First-principles data

We ran r2SCAN+D3(BJ) on Sr2CuZn (space group R3m) and found that its bulk modulus is 24 GPa. We ran PBEsol on NiRuScZn (space group Pmmm, orthorhombic) and found that its bulk modulus is 161 GPa. When BiK2O6Ta (space group Fm-3m, cubic) is calculated with SevenNet-l3i5+D3(BJ) (machine-learned potential), the bulk modulus is 143 GPa. We ran PBEsol on H4PdSr2 (space group I4/mmm, tetragonal) and found that its bulk modulus is 42 GPa. When Cl6GeSbTl (space group P312, trigonal) is calculated with PBEsol, the bulk modulus is 17 GPa. We ran SevenNet-l3i5 (machine-learned potential) on Al2MoPt (space group P4/mmm, tetragonal) and found that its bulk modulus is 187 GPa. When ZrTi2Co6Sn3 (space group Immm) is calculated with PET-OMat-S (machine-learned potential), the bulk modulus is 150 GPa. We ran PBEsol on SrCdSi (space group I-4m2) and found that its bulk modulus is 50 GPa. When As2CaCd2 (space group P-3m1, trigonal) is calculated with PBEsol, the bulk modulus is 56 GPa. When Li2PRbS4 (space group I-42m, tetragonal) is calculated with PBEsol, the bulk modulus is 31 GPa. When CaO6TeZn2 (space group R3, rhombohedral) is calculated with PBEsol, the bulk modulus is 135 GPa. When BN3Sr3 (space group P4/mmm, tetragonal) is calculated with PET-MAD-S 1.6 (machine-learned potential), the bulk modulus is 69 GPa.